First-principles data

Calculations on a single Mn adatom at a B step (with a triangular microfacet) of Au(111) with transition-state theory on r2SCAN+rVV10 (remark: this method missed its lab check on barriers; the adatom is metastable, as it's lower once it enters or rearranges the surface) yield a per-path rate constant for hopping along the foot of the step at 25 °C of 9.1e+07 s⁻¹, a per-path rate constant for hopping along the foot of the step at 100 °C of 6.9e+08 s⁻¹, a per-path rate constant for hopping along the foot of the step at 250 °C of 6.9e+09 s⁻¹ and a per-path rate constant for hopping along the foot of the step at 400 °C of 2.5e+10 s⁻¹. With transition-state theory on RPBE with r2SCAN+rVV10's prefactor, we obtain for isolated Pt(ads) at step B (triangular microfacet) of Ir(111) (remark: the same calculation in r2SCAN+rVV10 missed its lab check on barriers) a per-path rate constant for hopping along the foot of the step at 25 °C of 0.17 s⁻¹, a per-path rate constant for hopping along the foot of the step at 100 °C of 66 s⁻¹, a per-path rate constant for hopping along the foot of the step at 250 °C of 61000 s⁻¹ and a per-path rate constant for hopping along the foot of the step at 400 °C of 2.7e+06 s⁻¹. With transition-state theory on PBEsol with r2SCAN+rVV10's prefactor, we obtain for a single adatom of Ni at a step of type A (square microfacet) on Ag(111) (remark: the same calculation in r2SCAN+rVV10 missed its lab check on barriers; functionals disagree on its spin) a per-path rate constant for hopping along the foot of the step at 25 °C of 1600 s⁻¹, a per-path rate constant for hopping along the foot of the step at 100 °C of 120000 s⁻¹, a per-path rate constant for hopping along the foot of the step at 250 °C of 1.8e+07 s⁻¹ and a per-path rate constant for hopping along the foot of the step at 400 °C of 2.8e+08 s⁻¹. With transition-state theory on RPBE with PBEsol's prefactor, we obtain for isolated Sn(ads) at step B (triangular microfacet) of Ru(0001) (remark: the same calculation in r2SCAN+rVV10 missed its lab check on barriers) a per-path rate constant for hopping along the foot of the step at 25 °C of 8.3e+06 s⁻¹, a per-path rate constant for hopping along the foot of the step at 100 °C of 9.7e+07 s⁻¹, a per-path rate constant for hopping along the foot of the step at 250 °C of 1.6e+09 s⁻¹ and a per-path rate constant for hopping along the foot of the step at 400 °C of 7.6e+09 s⁻¹. With transition-state theory on PBEsol, we obtain for a single Cu adatom at a close-packed step of Pd(100) (remark: the same calculation in r2SCAN+rVV10 missed its lab check on barriers) a per-path rate constant for hopping along the foot of the step at 25 °C of 6600 s⁻¹, a per-path rate constant for hopping along the foot of the step at 100 °C of 390000 s⁻¹, a per-path rate constant for hopping along the foot of the step at 250 °C of 4.1e+07 s⁻¹ and a per-path rate constant for hopping along the foot of the step at 400 °C of 5.5e+08 s⁻¹.